Task: estimate the PBEsol+SOC result for U2Ir2Tl in P4/mbm.
Answer: D(E) averaged from about 0.4 eV below to about 0.4 eV above EF 1.885 states/eV per atom, maximum site-projected spin moment 0.742 μB and largest magnitude of the atomic orbital moment μL 1.096 μB

Q: What does HSE06 give for the (001) facet of rubidium triiodide (RbI3) in Pnma (film thickness 14.7 Å)?
A: The ionisation energy is 6.7 eV.

Q: What does PBEsol give for RuNiCu in Imm2?
A: The D(E) averaged from about 0.2 eV below to about 0.2 eV above EF is 1.497 states/eV per atom and the average vF is 2.077 10⁵ m/s.

Task: estimate the PBEsol result for Ba2AuO2I(11-20) surface in R-3m (film thickness 10.8 Å).
Answer: surface energy γ 0.4 J m-2

Q: What does PBEsol give for La2ScInO6(010) surface in P21/c (film thickness 8.5 Å)?
A: The ionisation energy is 5.7 eV.

Q: What does HSE06 give for Ba6Zn3InGe4 in C2 (remark: doubtful: it includes the strain energy of another functional's geometry)?
A: The formation energy from the elements is -0.5 eV atom⁻¹.

Task: estimate the r2SCAN+SOC result for the neutral Al vacancy (VAl) in Pd3Al in P4/mbm (32 atoms per supercell).
Answer: D(E) averaged from about 0.4 eV below to about 0.4 eV above EF 0.655 states/eV per atom

Task: estimate the SevenNet-l3i5 (machine-learned potential) result for ReB2-type ruthenium diboride.
Answer: formation energy from the elements -0.3 eV atom⁻¹

Task: estimate the PBEsol result for MgPd2Zn in Immm.
Answer: bulk modulus B 134 GPa

Q: What does PBEsol give for Cd2HgS3(100) surface in Cmc21 (film thickness 6.2 Å)?
A: The surface energy γ is 0.4 J m-2.

Task: estimate the r2SCAN result for a substitutional Ni impurity at the Ge site (NiGe) in stannite-type Cu2ZnGeTe4 (1 of 4 replaced).
Answer: calculated energy gap between occupied and unoccupied states 0.000 eV

Task: estimate the PBEsol result for the neutral Sb vacancy (VSb) (6-fold site) in YPd6Sb4 in P-6m2 (33-atom cell, chemical potentials of the pure elements).
Answer: E_f 1.3 eV

Q: What does PBEsol give for the (10-10) surface of Bi2AsTe in R-3m (5.2 Å film)?
A: The surface energy γ is 0.3 J m-2.

Q: What does r2SCAN give for a neutral Al vacancy in Zr3W3Al2C4 in P-3m1 (48-atom cell, from the pure elements)?
A: The E_f is 2.9 eV.

Task: estimate the r2SCAN result for a substitutional Br impurity at the Se site (BrSe) in CdZn2SSe2 in I-4m2 (1 of 10 replaced).
Answer: a 4.047 Å, cell length c 17.59 Å, ⟨dNN⟩ (dopant site, 4-fold coordination) 2.765 Å and relative change in volume per atom 2.308 %

Q: What does r2SCAN give for CaIn2Ir4Sn4(001) surface in I-42m (film thickness 4.8 Å)?
A: The D(E) averaged from about 0.2 eV below to about 0.2 eV above EF is 0.940 states/eV per atom.

Q: What does PBEsol give for Pt5NiGe4 in Amm2?
A: The mean atomic volume is 15 Å³/atom.

Q: What does SCAN give for Pb3Se2Te(110) surface in P2/m (film thickness 11.4 Å)?
A: The electron affinity χ is 4.2 eV.

Task: estimate the PBEsol result for Sc4InC2S(11-20) surface in P-6m2 (film thickness 6.7 Å).
Answer: surface energy γ 1.6 J m-2

Task: estimate the MS-B86bl result for Ag2Pt2AlGa in Pm (remark: doubtful: it includes the strain energy of another functional's geometry).
Answer: energy of mixing ΔE_mix (reference states: Ag4AlGa and Pt4AlGa, both in space group Pmc21) -65.49 meV/atom

Q: What does HSE06 give for Ca2Pd2Cu(100) surface in Fdd2 (film thickness 9.6 Å)?
A: The calculated E_gap is 0.0 eV.

Q: What does TM give for CrIr(11-20) surface in P-6m2 (film thickness 12.0 Å)?
A: The workfunction is 4.7 eV.

Q: What does r2SCAN+D3(BJ) give for the (001) facet of indium monophosphide (InP) in P42/mnm (film thickness 18.7 Å)?
A: The surface energy γ is 0.8 J m-2.
Measurements on InP (F-43m) find a surface energy of 0.86 J/m² (single crystal, (110) face, indentation bend fracture).

Q: What does r2SCAN give for a neutral Cu-on-At antisite in Sr2CuO2At in R-3m (42-atom cell, from the pure elements)?
A: The E_f is 4.3 eV.